Calculated properties

## L13 Pt3Cu
r2SCAN results
density of states within about 0.2 eV of the Fermi energy: 0.789 states/eV per atom
ħω_p (directional average): 7.494 eV
mean ρ_0 × λ over crystal directions: 6.024 10⁻¹⁶ Ω m²

## tetragonal Mg6GaAl in P4/mmm
HSE06 results
remark: doubtful: the k-mesh, or the interpolation on it, may be too coarse
density of states within about 0.2 eV of the Fermi energy: 0.369 states/eV per atom

## BaNiSn3 in I4mm, +2% biaxial strain in the (001) plane, other dimensions held
vdW-DF-cx results
density of states within about 0.2 eV of the Fermi energy: 0.401 states/eV per atom
strain energy per atom: 9.113 meV atom⁻¹
average in-plane normal stress (+ tensile, − compressive): 2.697 GPa

## B2 RuAl in Pm-3m, -1.5% biaxial strain in the (110) plane
HSE06 results
density of states within about 0.2 eV of the Fermi energy: 0.601 states/eV per atom
mean Fermi velocity ⟨v_F⟩: 6.923 10⁵ m/s
strain energy per atom: 8.284 meV atom⁻¹
average in-plane normal stress (+ tensile, − compressive): -6.865 GPa

## Mg4TaO5 in I4/m
TASK results
density of states within about 0.2 eV of the Fermi energy: 0.476 states/eV per atom

## hexagonal Ni2SnSb in P-6m2, biaxially strained by -1.2% in the (0001) plane
vdW-DF3-opt2 results
density of states within about 0.2 eV of the Fermi energy: 0.488 states/eV per atom
mean Fermi velocity ⟨v_F⟩: 6.481 10⁵ m/s
strain energy per atom: 2.570 meV atom⁻¹
average in-plane normal stress (+ tensile, − compressive): -2.120 GPa

## cubic TaNbW2 in Fm-3m
PBEsol results
density of states within about 0.2 eV of the Fermi energy: 0.656 states/eV per atom
mean Fermi velocity ⟨v_F⟩: 7.341 10⁵ m/s
modulus of rigidity (Hill average): 83.31 GPa
Young's modulus E in the Hill approximation: 225.7 GPa
C11: 399.4 GPa
C12: 187.6 GPa

## trigonal Zr3S3Se2Te in P3m1, biaxially strained by -2.4% in the (0001) plane
r2SCAN+D3(BJ) results
density of states within about 0.2 eV of the Fermi energy: 0.181 states/eV per atom
strain energy per atom: 11.39 meV atom⁻¹
average in-plane normal stress (+ tensile, − compressive): -3.227 GPa

## Ta2BeNb3 in R-3m
MN12-SX results
density of states within about 0.2 eV of the Fermi energy: 0.645 states/eV per atom

## rhombohedral Ga4P3As in R-3m, fixed In4P3As cell
optB88-vdW results
density of states within about 0.2 eV of the Fermi energy: 0.515 states/eV per atom

## Ta3Nb2Rh in P4/mmm
AM05 results
density of states within about 0.2 eV of the Fermi energy: 0.785 states/eV per atom

## orthorhombic Ca2Pd2Si in Immm
WC results
remark: doubtful
density of states within about 0.2 eV of the Fermi energy: 0.500 states/eV per atom

## CuAl2-type Ta2Ni in I4/mcm, biaxially strained by +2% in the (100) plane
HSE06 results
density of states within about 0.2 eV of the Fermi energy: 0.667 states/eV per atom
strain energy per atom: 12.80 meV atom⁻¹
average in-plane normal stress (+ tensile, − compressive): 6.505 GPa

## tetragonal SrPdCuGe2 in I-4m2
revTPSS results
density of states within about 0.2 eV of the Fermi energy: 0.462 states/eV per atom

## SrCaN4 in C2, +2% uniaxial strain along [010], other dimensions held
WC results
density of states within about 0.2 eV of the Fermi energy: 0.451 states/eV per atom
strain energy per atom: 1.923 meV atom⁻¹
σ_uniaxial (tensile > 0): 2.030 GPa

## rhombohedral Nb2RuAl3 in R-3m
r2SCAN results
density of states within about 0.2 eV of the Fermi energy: 0.769 states/eV per atom
ħω_p (directional average): 4.145 eV
Drude plasma frequency for light polarized in the basal plane: 4.239 eV
c-axis Drude plasma frequency: 3.950 eV
mean ρ_0 × λ over crystal directions: 11.64 10⁻¹⁶ Ω m²
in-plane ρλ product: 10.82 10⁻¹⁶ Ω m²